{"compound": "a 6-atom Au cluster on Si(111), with one CH3 on each top Si atom", "system": "lowest form found, unreacted with the surface", "method": "DFT (PBEsol)", "remark": "the same calculation in r2SCAN+rVV10 missed its lab check", "formation energy per atom with respect to bulk metal [eV]": 1.43, "per-atom atomisation energy of the adsorbed cluster into gas-phase atoms, leaving the clean slab [eV]": 2.31, "E_frag (4 + 2 atoms, fragments adsorbed) [eV]": 2.36, "E_frag (3 + 3 atoms, fragments adsorbed) [eV]": 3.78}